r²SCAN predicts that the (111) face of Ta₂Nb₃B₆ (space group Cmmm, orthorhombic) has a surface energy per unit area of 3.0 J m-2. r²SCAN predicts that CaRh₂Sn₂ (space group P4/nmm, tetragonal) has a ΔE_f of -0.7 eV atom⁻¹. r2SCAN+rVV10 gives Mg₂CdS₃ (space group Fdd2, orthorhombic) (remark: no self-trapped carrier was found) a self-trapping energy E_ST of a hole of 0.00 eV. HSE gives CsAg₂BiS₃ (space group P2₁/c, monoclinic) a calculated smallest valence-to-conduction band separation at the same k-point of 1.82 eV. r²SCAN predicts that the (110) face of CoNi₂ (space group Immm, orthorhombic) has a surface energy per unit area of 2.3 J m-2. r²SCAN gives Ca₇Sn₁₆IrO₃₂ (space group P1, triclinic) (remark: the magnetic order is undecided) a largest local moment of 0.49 μ_B, a magnetisation μ_0M of 0.01 T and an energy gain of the FM state over the most stable alternative spin configuration of 0.0 meV per magnetic atom. r²SCAN predicts that TiRhZn (space group P-3m1, trigonal) has a mean atomic volume of 14 Å3/atom. r²SCAN gives NaCo₂B₂ (space group I4/mmm, tetragonal) a net magnetization of 0.0 μB/atom. r²SCAN gives the (11-20) surface of Fe5Co2 (space group R-3m) (remark: on (11−20), C next to Fe, H to Co and Fe) a r2SCAN CH₄(g) dissociative chemisorption barrier of 0.913 eV and an energy of the CH₄ dissociation transition state with the r2SCAN functional of 0.91 eV. r2SCAN+rVV10 gives Bi₃SeS₃ (space group P2₁/m, monoclinic) a ΔE_f of -0.3 eV atom⁻¹. rev-vdW-DF2 predicts that SbAsTe₃ (space group R3m, rhombohedral) has a ΔE_f of -0.1 eV atom⁻¹. r²SCAN predicts that AgAu₄Sn (space group C2/m, monoclinic) has an incompressibility of 121 GPa. r2SCAN+rVV10 gives Mg₂Sn₂AsP₃ (space group C2, monoclinic) a calculated E_g of 1.6 eV. r2SCAN+rVV10 gives ZrTa₂C (space group Cmmm, orthorhombic) a D_calc of 11.97 g/cm³, a decomposition energy ΔE_d (compound minus competing phases) of 71 meV atom⁻¹, a cohesive energy (E_coh) of 8.08 eV atom⁻¹ and a Fermi-level density of states of 0.53 per eV per atom. r2SCAN+rVV10 gives the (210) surface of BaCaBi3 (space group Pnna) a surface energy per unit area of 0.5 J m-2. r2SCAN+rVV10 predicts that Lu2GeTe (space group I41/amd) has a net magnetization of 0.0 μB/atom. learned potential, on a structure that it relaxed and DFT didn't gives the (11-1) surface of MnNb3O6 (space group C2/m) (slab: large) an OH adsorption energy from a machine learning potential (structure relaxed with that potential, not DFT) of -1.30 eV, an OOH adsorption energy from a machine learning potential (structure relaxed with that potential, not DFT) of 1.97 eV and a MLIP adsorption energy difference (OH minus OOH) on an MLIP-relaxed structure without DFT relaxation of -3.268 eV. the study of adsorption in HSE06+D4 (starting from r2SCAN's structures) predicts that the (001) face of CaRuSi₂ (space group P2₁/m, monoclinic) has a H* adsorption energy ΔE_ads (hybrid DFT, HSE06+D4) of -0.14 eV, a N* adsorption energy ΔE_ads (hybrid DFT, HSE06+D4) of -0.88 eV and a ΔE_H* − ΔE_N* at the HSE06-D4 level of 0.733 eV. HSE06+D3 predicts that Cu₅Ge₂Se₇ (space group C2, monoclinic) has a net magnetization of 0.0 μB/atom. HSE predicts that ilmenite TiSnO₃ has a calculated smallest valence-to-conduction band separation at the same k-point of 2.39 eV. the study of adsorption in HSE06+D4 (starting from r2SCAN+rVV10's structures) predicts that the (11-20) face of RbTaCl₆ (space group R-3, rhombohedral) has a CO adsorption energy (HSE06+D4) of -0.15 eV. r²SCAN predicts that Zn₃TeS₂ (space group Cc, monoclinic) has an incompressibility of 66 GPa. r²SCAN gives Al₃₁Ge₁₆AsTe₁₆ (space group P2, monoclinic) a modulus of rigidity (G) of 28 GPa and a Young's modulus of 71 GPa. r²SCAN gives the (331) face of Co₁₆InSi₁₅ (space group Fm-3m, cubic) a surface energy per unit area of 1.2 J m-2. r2SCAN+rVV10 gives Sr₂WO₅ (space group Pnma, orthorhombic) a ΔE_f of -3.0 eV atom⁻¹. r2SCAN+U gives BaMnB2O5 (space group P21/c) a mean atomic volume of 13 Å3/atom. HSE gives SmHO (space group F-43m) (remark: 4f levels left out) a calculated smallest valence-to-conduction band separation at the same k-point of 5.07 eV. HSE06+D3 predicts that wurtzite-derived Mg₂SbN₃ (space group Cmc2₁, orthorhombic) has a ΔE_f of -0.5 eV atom⁻¹. r2SCAN+rVV10 predicts that V_I⁰ in CaInI₃ (space group Cmcm, orthorhombic) has a change in total cell magnetization due to one vacancy of 1 μ_B. HSE predicts that defect chalcopyrite ZnGa₂Se₄ (space group I-4, tetragonal) has a calculated E_g of 2.5 eV. In experiments on it, the band gap is 2.2 eV (defect chalcopyrite, 298 K, approximate). r²SCAN predicts that ZrOsGe (space group P-62m, hexagonal) has a modulus of rigidity (G) of 105 GPa and a Young's modulus of 271 GPa. HSE predicts that Zr₂GaN (space group P6₃/mmc, hexagonal) has a ΔE_f of -1.3 eV atom⁻¹.